When Ba2 Ir1 N1 Zn1 (P4/mmm, No. 123) (uniaxially strained by -2% along [110]) is calculated with HSE06, the D(E) averaged from about 0.2 eV below to about 0.2 eV above E_F is 0.420 states/eV per atom, the total energy per atom referenced to zero strain is 1.026 meV per atom and the uniaxial normal stress (compression negative) is -0.786 GPa.
When TaMn4Ru (F-43m) is calculated with HSE06 (remark: without LO-TO splitting), the top zone-centre optical mode is 380 cm-1.
When Ba1 Pd1 Si3 (Fmm2, No. 42) is calculated with BLYP, the cell volume per atom is 21.8 Å³ per atom.
We ran HSE06 on Pd3 Pt6 Sc1 Y2 (C2/m, No. 12) ((010) biaxial strain, ε = -1.5%) and found that its calculated band gap is 0.00 eV.